First-principles data

We ran DFT-r2SCAN on In substituting for As near the interface between HfO2 and In-terminated InAs(001) (5.0 Å into the InAs from interface 2, the lower cation-terminated (001) face of InAs against HfO2, at a site bonded to 4 In) (remark: one site in one model; one charge is only metastable; includes a wider rearrangement of the stack; its depth differs with its charge; the same calculation in HSE06 missed its lab check) and found that its transition level above valence band of InAs (+4/+3) is -0.17 eV and its transition level above valence band of InAs (+4/+1) is -0.31 eV.